First-principles data

When KThF5 [P2_12_12_1, orthorhombic] is calculated with DFT-r2SCAN, the density is 5.95 g/cm³, the energy above competing phases is 82 meV/atom and the cohesive energy is 5.63 eV/atom. We ran r2SCAN+rVV10 on Cs2Mn3O4 [Ibam, orthorhombic] and found that its volume is 17.2 Å³/atom.